Calculated properties

DFT-HSE06 predicts that Rh at the Sc position in orthorhombic perovskite AlScO3 (1/8 substitution) (remark: doubtful: a label or description may not fit the structure that was computed) has an average nearest-neighbor distance at the 8-coordinate dopant site of 2.250 Å.
DFT-r2SCAN gives Ga at the Zn position (next to 6 Ag and 2 Au) in Zn6Ag5Au [Cmmm, no. 65] (1/18 substitution) an average nearest-neighbor distance at the 8-coordinate dopant site of 2.753 Å and a lattice volume change on a per-atom basis of 0.379 %.
DFT-PBEsol predicts that Ra at the Rb position (8-fold site) in HgRb2GeSe4 [I-4, no. 82] (1/8 substitution) has an average nearest-neighbor distance at the 8-coordinate dopant site of 3.548 Å and a lattice volume change on a per-atom basis of 0.124 %.
DFT-PBEsol predicts that Ge at the Co position in SnCo2Mn [Fm-3m, no. 225] (doped with 25% germanium) (remark: doubtful: the cells may differ in a second way, such as a distortion that only some of them made, so their differences needn't come from the stated change) has an average nearest-neighbor distance at the 8-coordinate dopant site of 2.720 Å and a lattice volume change on a per-atom basis of 7.803 %.
DFT-HSE06 gives Ag at the Cd position in SnCdGe2O7 [Imma, no. 74] (1/4 substitution) (remark: doubtful: the cell's symmetry or starting geometry may have kept it from a lower structure) an average nearest-neighbor distance at the 8-coordinate dopant site of 2.416 Å.
DFT-r2SCAN predicts that Hf at the La position in Cu2La2O5 [P42/m, no. 84] (1/8 substitution) (remark: doubtful: a label or description may not fit the structure that was computed) has an average nearest-neighbor distance at the 8-coordinate dopant site of 2.353 Å.
HSE06+D3 predicts that Mg at the Hf position in HfS3 [P21/m, no. 11] (doped with 25% magnesium) (remark: doubtful: the cells may be in different spin or electronic states, so their differences needn't come from the stated change) has an average nearest-neighbor distance at the 8-coordinate dopant site of 2.855 Å and a lattice volume change on a per-atom basis of 4.647 %.
DFT-r2SCAN predicts that Zr at the Ca position (site 2 of 3) in CaSiO3-walstromite (1/6 substitution) (remark: doubtful: the result may have an error that comes from the set-up or the analysis) has an average nearest-neighbor distance at the 8-coordinate dopant site of 2.512 Å.